DFT results

| crystal | case | theory | smallest interatomic distance between non-bonded adsorbate N and surface Cl atoms [Å] | largest change in N–H bond distance upon adsorption [Å] | largest Δd(N-N) on adsorption [Å] | largest change in C–N bond distance upon adsorption [Å] |
|---|---|---|---|---|---|---|
| 1,2,4-triazole adsorbed on Si(100)-(2×1), with one Cl on each dimer atom | coverage 0.85 per nm², intact | r2SCAN+rVV10 | 3.20 | 0.002 | -0.001 | -0.001 |